## La2CuAgGe2 (P-6m2)
r²SCAN results
density: 7.100 g/cm³
mean distance to the nearest neighbour: 2.790 Å
lattice constant a: 4.434 Å
lattice constant c: 8.165 Å
mean distance from the Cu site to its 3 nearest neighbours: 2.560 Å

## AuLaSb (No. 156)
PET-MAD-S 1.6 (machine-learned potential) results
remark: without LO-TO splitting
highest zone-center phonon frequency: 144 cm-1

## ZrS₂ (No. 12)
r2SCAN+rVV10 results
computed band gap: 1.13 eV
expt.: ZrS2 (P-3m1): band gap = 1.82 eV

## LiMgHgP (F-43m)
PBEsol results
computed band gap: 0.15 eV

## LuNaPo₂ (No. 166)
TASK results
mean electron effective mass: 0.46 m_e

## Pb₂HgI₂Cl₂ (No. 8)
SOGGA11 results
mean electron effective mass: 0.33 m_e

## Ga₃ZnCa (No. 119)
HSE06 results
formation energy: -0.40 eV/atom

## InZr6Al (P4/mmm)
PET-OMat-S (machine-learned potential) results
formation energy: -0.28 eV/atom